Crystal; Symmetry; System; Theory; Result
Sr2ZnAsP; Cmc21; (130) surface, ending in Sr over Zn; r²SCAN+rVV10; azimuthally averaged tensile surface stress 0.7 N/m
Sr2BN2F; Pnma; F monovacancy (VF); r²SCAN with HSE06 band edges; "(0/+1) thermodynamic transition level above the valence band edge 2.24 eV; (0/+1) thermodynamic transition level below the conduction band edge 1.50 eV; (-1/0) thermodynamic transition level above the valence band edge 3.56 eV; (-1/0) thermodynamic transition level below the conduction band edge 0.18 eV"